First-principles data

Calculations on LaMg2Bi2 (P-3m1) with Meep, on r2SCAN+rVV10 yield a contrast for dense lines and spaces on the mask of 92.9 % and a mask ΔBF between two pitches of 16.3 nm.

Calculations on beta-lithium aluminide (Fd-3m) with Meep, on r2SCAN yield a contrast for dense lines and spaces on the mask of 94.9 % and a mask ΔBF between two pitches of 20.2 nm.

With Meep, on r2SCAN, we obtain for monoclinic Y6N5 (C2/m) a contrast for dense lines and spaces on the mask of 100 % and a mask ΔBF between two pitches of 11.6 nm.

Calculations on tetragonal Al5Mn3 (I4/mmm) with Meep, on r2SCAN yield a contrast for dense lines and spaces on the mask of 91.4 % and a mask ΔBF between two pitches of 11.4 nm.

With Meep, on r2SCAN, we obtain for Sc4AgZn3 (R-3m) a contrast for dense lines and spaces on the mask of 91.4 % and a mask ΔBF between two pitches of 10.8 nm.

Calculations on Ti3W13 (Amm2) with Meep, on r2SCAN yield a contrast for dense lines and spaces on the mask of 89.8 % and a mask ΔBF between two pitches of 11.7 nm.

With Meep, on r2SCAN, we obtain for rhombohedral Al4Co5Fe (R-3m) a contrast for dense lines and spaces on the mask of 97.2 % and a mask ΔBF between two pitches of 5.5 nm.

With Meep, on r2SCAN, we obtain for tetragonal Rh2Ru (I4/mmm) a contrast for dense lines and spaces on the mask of 92.5 % and a mask ΔBF between two pitches of 16.2 nm.

With Meep, on r2SCAN, we obtain for hcp praseodymium a contrast for dense lines and spaces on the mask of 95.2 % and a mask ΔBF between two pitches of 17.7 nm.

Calculations on trigonal Tl7Hg2 (P-3m1) with Meep, on r2SCAN yield a contrast for dense lines and spaces on the mask of 94.6 % and a mask ΔBF between two pitches of 19.0 nm.

Calculations on tetragonal BiPbGa (I4mm) with Meep, on r2SCAN+rVV10 yield a contrast for dense lines and spaces on the mask of 94.1 % and a mask ΔBF between two pitches of 19.3 nm.

Calculations on SnSi3 (P-4m2) with Meep, on r2SCAN with the gap of HSE06 yield a contrast for dense lines and spaces on the mask of 91.1 % and a mask ΔBF between two pitches of 13.8 nm.

Calculations on orthorhombic ruthenium diboride (RuB2) (Pmmn) with Meep, on r2SCAN yield a contrast for dense lines and spaces on the mask of 95.9 % and a mask ΔBF between two pitches of 5.3 nm.

Calculations on hexagonal Tl4HgCs (P-6m2) with Meep, on r2SCAN yield a contrast for dense lines and spaces on the mask of 95.6 % and a mask ΔBF between two pitches of 17.7 nm.

Calculations on tetragonal In4Se (I4/m) with Meep, on r2SCAN+rVV10 yield a contrast for dense lines and spaces on the mask of 94.1 % and a mask ΔBF between two pitches of 18.8 nm.

Calculations on tetragonal Sn2Ni2La (I4/mmm) with Meep, on r2SCAN yield a contrast for dense lines and spaces on the mask of 92.7 % and a mask ΔBF between two pitches of 8.7 nm.

Calculations on monoclinic FeY2Si2 (C2/m) with Meep, on r2SCAN yield a contrast for dense lines and spaces on the mask of 94.8 % and a mask ΔBF between two pitches of 6.8 nm.

Calculations on GdCo2 (Fd-3m) with Meep, on r2SCAN yield a contrast for dense lines and spaces on the mask of 93.4 % and a mask ΔBF between two pitches of 10.9 nm.

Calculations on tetragonal CoTcSi4 (I4/mcm) with Meep, on r2SCAN yield a contrast for dense lines and spaces on the mask of 91.9 % and a mask ΔBF between two pitches of 7.0 nm.

With Meep, on r2SCAN, we obtain for cubic ordered Hf0.5Ti0.5W2 (F-43m) a contrast for dense lines and spaces on the mask of 92.1 % and a mask ΔBF between two pitches of 8.9 nm.

Calculations on rhombohedral Zr2Hf2C3O (R-3m) with Meep, on r2SCAN yield a contrast for dense lines and spaces on the mask of 98.9 % and a mask ΔBF between two pitches of 6.2 nm.

Calculations on orthorhombic V12Ge3Sb (Pmmm) with Meep, on r2SCAN yield a contrast for dense lines and spaces on the mask of 95.2 % and a mask ΔBF between two pitches of 5.8 nm.

With Meep, on r2SCAN, we obtain for Ag8Zn2Ga (C2/m) a contrast for dense lines and spaces on the mask of 95.5 % and a mask ΔBF between two pitches of 12.4 nm.

With Meep, on r2SCAN, we obtain for Nd3Ag4Sn4 (Immm) a contrast for dense lines and spaces on the mask of 93.2 % and a mask ΔBF between two pitches of 12.0 nm.